| compound | symmetry | system | functional | result |
|---|---|---|---|---|
| Ga4NAs3 | Pmm2, no. 25 | - | DFT-r2SCAN | density of electronic states g(E) within roughly 0.2 eV on either side of the Fermi level 0.019 states/eV per atom |
| LaIrRh | Imma, no. 74 | - | MACE-MPA-0 (machine-learned potential) | enthalpy of formation -0.72 eV per atom |
| AlSCl | P3m1, no. 156 | uniaxial [1-100] strain of +0.5% | r2SCAN+D3(BJ) | mean atomic volume 23.3 Å³ per atom |
| LaCuAu2 | I4/mmm, no. 139 | - | DFT (LDA) | mean atomic volume 20.2 Å³ per atom |